Crystal, Symmetry, System, Method, Remark, Result
W2Co5Mo, Cmmm, -, DFT-PBE, -, DOS near E_F (about ±0.4 eV) 0.949 states/eV per atom; spin polarization near the Fermi level -2.23 %; maximum local spin moment 1.111 μ_B
ordered NiGe0.5Si0.5(010) surface, No. 11, thickness t = 5.1 Å, WC, -, theoretical band gap E_g 0.00 eV
NiPtAs4, P21/c, "P substituting for As (next to 1 As, 2 Ni and 1 Pt), 1 in 16", DFT-PBE, doubtful: it includes the strain energy of another functional's geometry, energy of substitution -0.12 eV
ZnMgSiO4, No. 74, "neutral O self-interstitial (O_i), 28-atom cell, chemical potentials of the pure elements", r2SCAN+rVV10, doubtful: it includes the strain energy of another functional's geometry, E_f 1.44 eV
K3CsCl2I2, No. 139, -, DFT-PBEsol, -, bulk modulus B 13 GPa
CoNiSi4, P4/mmm, "Mn substituting for Co, 1 in 4", DFT-PBEsol, -, a 3.780 Å; unit cell dimension c 5.346 Å; average distance from the impurity site to the 8 nearest atoms 2.301 Å; change in cell volume per atom 0.685 %
Mo3Nb2, -, "(100)-oriented film, t_film ≈ 13 Å, surface ∥ parent {211}_cubic", DFT (LDA), -, theoretical band gap E_g 0.00 eV
ordered In0.75Al0.25Sb, No. 156, "neutral Sb antisite on the In site (SbIn) (site 3 of 3), 32-atom cell, chemical potentials of the pure elements", DFT-PBEsol, doubtful, E_f 1.26 eV